DFT results

monoclinic NaAl2S3I (Cm), (001) plane strained biaxially by -2.25%; DFT (r2SCAN); static dielectric constant 6.4
cubic CsInH4 (F-43m); DFT (r2SCAN); static dielectric constant 5.8